Computed values

Within PBE0-D3(BJ), the gas-phase reaction Ir(iPr-amd)(C2H4)2 → Ir(iPr-amd)(C2H4) + C2H4 (iPr-amd: N,N'-diisopropylacetamidinato) is found to have a shortest Ir-C bond length to the leaving ligand in the reactant of 2.090 Å, a longest Ir–C distance to the leaving group in the reactant of 2.109 Å, a Σ(Wiberg-Mayer bond orders) to the leaving ligand of 1.22, a net charge on the dissociating ligand in the undissociated reactant from Bader analysis of -0.16 e and a ΔE_elec for dissociation into unrelaxed fragments of 297 kJ/mol.